First-principles data

Crystal & Space group & Case & Method & m_Ta at the TS [μB] \\
\hline
AlIr & Pm-3m & tantalum diffusing by the vacancy mechanism, on Ir's site, paired with a vacancy of Ir & PBEsol on r2SCAN geometries & 0 \\